Calculated properties

compound & case & method & remark & result \\
\hline
CH$_{3}$ on the DMBD-covered Ru(0001) surface (1.3 DMBD nm⁻²) & 1.59 nm² cell, dmbd: 2,3-dimethylbutadiene & r2SCAN+rVV10//rev-vdW-DF2 & the same calculation in rev-vdW-DF2 missed its lab check on clean surfaces & adsorbate binding energy (negative = attractive) -2.30 eV \\
MoOI$_{3}$–MoSi$_{2}$(110) adsorption system (tetragonal substrate, molybdenum/silicon surface termination) & - & rev-vdW-DF2 & this method missed its lab check & adsorbate binding energy (negative = attractive) -5.51 eV; energy of formation from Mo(s), HI(g), H$_{2}$O(g) and H$_{2}$(g) -6.25 eV \\
CoCp(CO)2 adsorbed on a free monolayer of h-BN & coverage 0.74 per nm², intact & HSE06-D3//r2SCAN+rVV10 & not checked against measurements & electronic adsorption energy ΔE$_{ads}$, exothermic negative -0.53 eV \\
SiF4 adsorbed on Ru/Si-terminated CsCl-type RuSi(110) precovered with 3.1 Cl per nm² & 0.97 nm² cell & optB88-vdW//rev-vdW-DF2 & the same calculation in rev-vdW-DF2 missed its lab check on clean surfaces & adsorbate binding energy (negative = attractive) -0.35 eV; ΔΔE_ads vs. clean surface (positive = weaker binding) -0.07 eV \\
atomic N adsorbed on fluorinated MgO(111), with 13.1 bridging F per nm² & coverage 1.09 per nm² & HSE06-D3//r2SCAN+rVV10 & not checked against measurements & electronic adsorption energy ΔE$_{ads}$, exothermic negative -0.08 eV; energy of adsorption from half an isolated N$_{2}$ molecule 4.83 eV \\
SiCl$_{2}$ on Si-terminated Mo$_{3}$Si(110) with 4.4 Cl atoms per nm² preadsorbed & supercell area of 1.35 nm² & rev-vdW-DF2 & this method missed its lab check on clean surfaces & adsorbate binding energy (negative = attractive) -2.54 eV; ΔΔE_ads vs. clean surface (positive = weaker binding) -0.16 eV \\
Si2Cl6 adsorbed on Si-terminated TaSi2(10-12) precovered with 15.7 F per nm² & 1.53 nm² cell & r2SCAN+rVV10//rev-vdW-DF2 & the same calculation in rev-vdW-DF2 missed its lab check on clean surfaces; the surface itself rearranges; the layer rearranges into a lower form than its reference; the layer has a lower arrangement that the search missed; the search may have missed a lower arrangement of the layer; may include a further rebuilding of the surface & adsorbate binding energy (negative = attractive) -0.47 eV; ΔΔE_ads vs. clean surface (positive = weaker binding) 0.07 eV \\
AlH3(N(CH3)3) adsorbed on Mo(110) precovered with 10.7 O per nm² & 1.12 nm² cell & RPBE//rev-vdW-DF2 & the same calculation in rev-vdW-DF2 missed its lab check on clean surfaces; the layer rearranges into a higher form than its reference, and a lower one may exist; an adsorbed state may be short-lived; it may split as it lands; the layer has a lower arrangement that the search missed & adsorbate binding energy (negative = attractive) -1.43 eV; ΔΔE_ads vs. clean surface (positive = weaker binding) 1.17 eV \\
CoCl$_{2}$(ads) on (Co,Si)-terminated CoSi(100) with I preadsorbed at 5.1 nm⁻² & supercell area of 1.17 nm² & optB88-vdW//rev-vdW-DF2 & the same calculation in rev-vdW-DF2 missed its lab check on clean surfaces; the layer rearranges into a higher form than its reference, and a lower one may exist; the search may have missed a lower arrangement of the layer & adsorbate binding energy (negative = attractive) -1.82 eV; ΔΔE_ads vs. clean surface (positive = weaker binding) 2.03 eV \\
Zr(N(CH3)2)4 on a clean Al(111) slab & molecularly adsorbed at 0.91 per nm² & rev-vdW-DF2 & the same calculation in r2SCAN+rVV10 missed its lab check & electronic adsorption energy ΔE$_{ads}$, exothermic negative -1.92 eV \\
EtSH adsorbed on Si(111), with one OH on each top Si atom & molecularly adsorbed at 0.87 per nm² & HSE06-D3//r2SCAN+rVV10 & not checked against measurements; an idealized termination & electronic adsorption energy ΔE$_{ads}$, exothermic negative -0.58 eV \\
SiHCl$_{3}$/hexagonal La$_{2}$O$_{3}$(0001) (clean) & molecularly adsorbed at 0.83 per nm² & rev-vdW-DF2//r2SCAN+rVV10 & not checked against measurements; at best metastable, as a reacted form is lower in r2SCAN+rVV10 & electronic adsorption energy ΔE$_{ads}$, exothermic negative -1.29 eV \\
CH3N(CH3)CH2CHCH2 adsorbed on Al-terminated Ni2Al3(10-11) & - & rev-vdW-DF2 & this method missed its lab check & adsorbate binding energy (negative = attractive) -2.63 eV; formation energy relative to CH$_{4}$(g), NH$_{3}$(g) and H$_{2}$(g) 2.71 eV \\
Ni(dmap)2 adsorbed on Ni/Si-terminated NiSi(111) precovered with 2.6 H per nm² & 1.54 nm² cell, dmap: 1-dimethylamino-2-propoxide & RPBE//rev-vdW-DF2 & the same calculation in rev-vdW-DF2 missed its lab check on clean surfaces & adsorbate binding energy (negative = attractive) -1.88 eV \\
O$_{3}$ adsorbed on low-cristobalite SiO$_{2}$(101) with a surface Cl density of 4.9 nm⁻² & molecularly adsorbed at 0.61 per nm² & HSE06-D3//r2SCAN+rVV10 & not checked against measurements; at best metastable, as a reacted form is lower in r2SCAN+rVV10 & electronic adsorption energy ΔE$_{ads}$, exothermic negative -0.16 eV \\
NH$_{3}$ on Ir(111) + 2.5 Me-amd/nm² precoverage & 1.61 nm² cell, Me-amd: N,N'-dimethylacetamidinate & optB88-vdW//rev-vdW-DF2 & the same calculation in rev-vdW-DF2 missed its lab check on clean surfaces & adsorbate binding energy (negative = attractive) -0.83 eV \\
SiH3CH3 adsorbed on Si-terminated C54-TiSi2(111) precovered with 8.8 Br per nm² & 1.36 nm² cell & RPBE//rev-vdW-DF2 & the same calculation in rev-vdW-DF2 missed its lab check on clean surfaces; the surface itself rearranges; an adsorbed state may be short-lived; the layer has a lower arrangement that the search missed; the search may have missed a lower arrangement of the layer; may include a further rebuilding of the surface; the layer is metastable & adsorbate binding energy (negative = attractive) 0.13 eV \\
acetylacetone (enol) adsorbed on fluorinated bixbyite Y2O3(111), with 9.3 F per nm² & molecularly adsorbed at 0.52 per nm² & rev-vdW-DF2//r2SCAN+rVV10 & not checked against measurements; one of several forms of this termination; at best metastable, as a reacted form is lower in r2SCAN+rVV10 & electronic adsorption energy ΔE$_{ads}$, exothermic negative -0.91 eV \\
MoCl$_{5}$ adsorbed on the clean Ni(111) surface & molecularly adsorbed at 1.20 per nm² & vdW-DF2 & the same calculation in r2SCAN+rVV10 missed its lab check & electronic adsorption energy ΔE$_{ads}$, exothermic negative -2.45 eV \\
CH$_{3}$CH(CH$_{3}$)CH$_{3}$ adsorbed on Al/Cu-terminated η2-CuAl(001) (axes b < c < a) & - & r2SCAN+rVV10//rev-vdW-DF2 & the same calculation in rev-vdW-DF2 missed its lab check & adsorbate binding energy (negative = attractive) -0.41 eV; formation energy with CH$_{4}$(g) and H$_{2}$(g) as reference states 1.74 eV \\
SiH$_{2}$I$_{2}$ on θ-TaN(0001) capped by one full layer of NH standing in for the next N layer & molecularly adsorbed at 1.12 per nm² & r2SCAN+rVV10 & not checked against measurements; an idealized termination; at best metastable, as a reacted form is lower in r2SCAN+rVV10 & electronic adsorption energy ΔE$_{ads}$, exothermic negative -0.49 eV \\
POF$_{3}$/Rh(100) adsorption system & - & rev-vdW-DF2 & this method missed its lab check & adsorbate binding energy (negative = attractive) -0.82 eV; formation energy with H$_{2}$O(g), PH$_{3}$(g), HF(g) and H$_{2}$(g) as reference species -2.57 eV \\
C$_{2}$H$_{4}$ on freestanding 1L-WSe$_{2}$ & molecularly adsorbed at 0.66 per nm² & ωB97M-V//r2SCAN+rVV10 & not checked against measurements & electronic adsorption energy ΔE$_{ads}$, exothermic negative -0.23 eV \\
SiH$_{3}$Cl on Si-terminated NiSi$_{2}$(111) with 15.6 Ni atoms per nm² preadsorbed & supercell area of 1.15 nm² & rev-vdW-DF2 & this method missed its lab check on clean surfaces & adsorbate binding energy (negative = attractive) -1.80 eV \\